Computed values

Calculations on the (001) surface of TiGa2 in I41/amd (12.1 Å film) with HSEsol (remark: doubtful: it includes the strain energy of another functional's geometry) yield a surface energy of 1.56 J/m².

Calculations on a (11-20) slab of C4HfMoZr2 in R3m, rhombohedral (6.5 Å thick film) with PBEsol yield a surface energy of 3.22 J/m².

Calculations on the (001) surface of GaAlP2 in P21/m (19.3 Å film) with r²SCAN yield a surface energy of 0.47 J/m².

Calculations on a (001) slab of Nb4S2Se2Ta in C2/m, monoclinic (20.8 Å thick film) with PBEsol yield a surface energy of 0.91 J/m².

With PET-OMAD-S (machine-learned potential), we obtain for a (010) slab of Ca2Sr5 in C2/m, monoclinic (8.7 Å thick film) a surface energy of 0.35 J/m².

Calculations on a (10-10) slab of As2HfMg in R-3m, rhombohedral (6.6 Å thick film) with PBEsol yield a surface energy of 1.27 J/m².

With PBEsol, we obtain for a (11-20) slab of Sb4Te3 in R-3m, rhombohedral (10.8 Å thick film) a surface energy of 0.49 J/m².

With HSE06, we obtain for a (101) slab of AuIr2Si2 in I4/mmm, tetragonal (6.9 Å thick film) (remark: doubtful: it includes the strain energy of another functional's geometry) a surface energy of 2.12 J/m².

Calculations on the (11-20) surface of ScInSe2 in R3m (3.8 Å film) with r2SCAN+SOC (remark: doubtful: it includes the strain energy of another functional's geometry) yield a surface energy of 0.37 J/m².

With CHGNet 0.3.0 (machine-learned potential), we obtain for a (001) slab of BNiTa in Cmcm, orthorhombic (6.1 Å thick film) a surface energy of 2.14 J/m².

With PBEsol, we obtain for the (10-10) surface of Cd5ZnTe6 in P31m (6.8 Å film) a surface energy of 0.26 J/m².

Calculations on a (110) slab of Al2NiPt in Fm-3m, cubic (6.3 Å thick film) with HSE06 (remark: doubtful: it includes the strain energy of another functional's geometry) yield a surface energy of 1.42 J/m².

With r²SCAN, we obtain for a (100) slab of Ag2BaInSe4 in I-42m, tetragonal (7.2 Å thick film) a surface energy of 0.39 J/m².

Calculations on the (110) surface of La5Se4S in I4/mmm (9.0 Å film) with PBEsol yield a surface energy of 0.57 J/m².

Calculations on a (100) slab of SbSiTi in P4/nmm, tetragonal (10.8 Å thick film) with HSE06 (remark: doubtful: it includes the strain energy of another functional's geometry) yield a surface energy of 1.52 J/m².

Calculations on the (10-10) surface of Ca3Au2AgIn3 in P-62m (13.7 Å film) with PET-OMat-S (machine-learned potential) yield a surface energy of 0.74 J/m².